Computed values

- α-cristobalite SiO2(101) with 4.9 single Si-OH groups per nm², reaction O-V(NMe2)3* → O-VH(NMe2)2* + MeN=CH2 (β-hydride elimination; following O-H* + V(NMe2)4 → O-V(NMe2)3* + HNMe2; the grafted V is bonded to one O of the surface), 1.63 nm² cell: RPBE//r²SCAN+rVV10 (remark: not checked against measurements; the initial surface has a lower form; the reference surface isn't in its lowest form) E_rxn to fully separated products 1.45 eV, ΔE_rxn (separated products, best site found) 1.25 eV, ΔE_rxn (adsorbed products, before desorption) 1.55 eV
- aqueous cleavage of the Si-O bond of Si(C(CH3)3)(CH3)2-OSiH3 (a cluster model of a silylated oxide or low-k film) by OH⁻, 3 further explicit waters, etchant at 1 mol/L, associative path: ωB97M-V/C-PCM//B3LYP-D4 (remark: this method missed its lab check; the change with temperature is unreliable) log10 of the Eyring rate constant per bond (s⁻¹) at 80 °C and 1 M etchant -1.8
- a-InGaO (In:Ga = 2:1), O atom (bonded to 3 In and 1 Ga; 2.99 Å from the defect) at interstitial H (charge -1; as H on metal; nearest metals Ga at 1.6 Å, In at 2.3 Å, In at 2.9 Å, In at 3.5 Å and In at 3.6 Å): DFT (r2SCAN) (remark: not checked against measurements; a learned potential made the glass; usually not the lowest form at this charge; includes a lasting rearrangement of the glass; without the cell's charged background, about 0.2 eV higher per unit of positive charge; with the core hole its sign may differ) initial-state O 1s core-level binding energy shift relative to the O average in the defect-free film 0.02 eV, initial-state ΔBE(O 1s) vs. the same atom without the defect 0.04 eV
- the reaction SiIN(C(CH3)(NCH3))(CH3)* → Me-amd* + SiI* on Sc/Si-terminated ScSi(010) (axes c < a < b), Me-amd: N,N'-dimethylacetamidinate: RPBE//rev-vdW-DF2 (remark: the path may rise further; the barrier may be far too high, as the path may not begin at the reactant's lowest pose; only an estimate, as no saddle converged; further bonds break past the saddle) activation energy from the adsorbed reactant 1.29 eV
- a free-standing (011) film of 8 cation layers cut from polar orthorhombic (Pca21) Hf0.5Zr0.5O2, polar axis c, Hf and Zr in alternate planes, with 1 HF taken up on each face per 37 Å² cell: r²SCAN+rVV10 (remark: not checked against measurements; the bare film is only metastable; it may have no barrier to the lower form; sensitive to the arrangement of H; only metastable) ionization potential change ΔI compared with the bare slab (bulk valence band top to vacuum level, both faces averaged) 1.73 eV
- gas-phase ligand exchange Ti(N(CH3)2)2Cl2 + SiH2Cl2 → Ti(N(CH3)2)Cl3 + SiH2ClN(CH3)2: ωB97X-D3(BJ) r(Ti–N) of the reacting bond in the first reactant 1.84 angstrom, Mayer bond order (MBO) of the reactive Ti–N bond in the first reactant 1.15, Hirshfeld partial charge on the Ti atom of the first reactant 0.45 e, second reactant's reacting Si–Cl bond length 2.04 angstrom, Mayer's bond order for the reacting silicon-chlorine bond in the second-listed reactant 1.18, Si Hirshfeld charge (reactant 2) 0.35 e
- baddeleyite (ZrO2), Ge-for-Zr substitution adjacent to a Si-for-Zr substitution, in its lowest form at each charge: DFT (r2SCAN) (remark: not checked against measurements) E(+/0) - E_VBM 0.24 eV, pressure coefficient of the energy separation from the VBM up to the (+1/0) level 10 meV/GPa, shift per unit pressure of the (+1/0) trap depth measured from the conduction band edge, EC − ET -9 meV/GPa
- TS of the protolysis In(CH3)I2(g) + HI(g) → InI3(g) + CH4(g), singlet path: ωB97X-D3(BJ) r_H–C (forming bond) 1.63 angstrom, forming-bond H-C Mayer BO 0.23